CaGa2O4 (P21/c) was studied in DFT-r2SCAN, where its G equals 41 GPa and its E equals 105 GPa.